compound; case; functional; remark; outward kinetic energy left to the CuF once it has escaped (estimated after a recoil of 5.387 eV) [eV]
pristine Cu(111) after an uptake of 4.6 F atoms nm⁻²; recoil ejection of CuF from the surface, kick along the outward normal to the group CuF as a whole with ligands that it shared with its neighbours, which has 9 Cu-Cu and 2 F-Cu bonds to the surface and whose Cu lies 1.45 Å below the highest atom, 0.66 nm² cell at 0 K; r2SCAN molecular dynamics; "not checked against measurements; may be off, as the trajectory didn't conserve energy well"; 0.29